Simulation summary

formation of 2 N* from surface-bound N2 on the (0001) facet of Ru with NH already adsorbed at an areal density of 5.9 nm⁻², 1.02 nm² cell by RPBE//rev-vdW-DF2 (remark: the barrier may be too high, as the path starts above the reactants' lowest state) -> activation energy (Ea) relative to the adsorbed reactant state 2.24 eV, reverse activation energy relative to the separately adsorbed products 2.66 eV, transition-state energy referenced to the vapour-phase reactant 1.97 eV, ETS(covered) − ETS(clean), both relative to the gas phase 0.45 eV